Simulation summary

Within HSE, a defect pair of Zn incorporated on the Al sublattice and N incorporated on the O sublattice (Zn_Al–N_O) in sapphire (aluminum(III) oxide) (charge -1, spin 1/2, about C1 symmetry, nucleus: Al with 1 N at 1.86 Å and 5 O at 1.86 to 2.01 Å, 1.86 Å from the atom with the most spin) (remark: the isotropic part lacks core polarization) is found to have a ²⁷Al isotropic hyperfine coupling constant of -32.4 MHz and a b(²⁷Al) = (A∥ − A_iso)/2 of 0.80 MHz.
A defect pair of Si incorporated on the Al sublattice and Hf incorporated on the Al sublattice (Si_Al–Hf_Al) in AlN (aluminium nitride) (charge -1, spin 1/2, about Cs symmetry, nucleus: Al with 4 N at 1.88 to 1.90 Å, 5.5 Å from the atom with the most spin, mean of 2 alike) was studied in HSE (remark: the isotropic part lacks core polarization), where its ²⁷Al isotropic hyperfine coupling constant equals 6.58 MHz and its b(²⁷Al) = (A∥ − A_iso)/2 equals 0.43 MHz.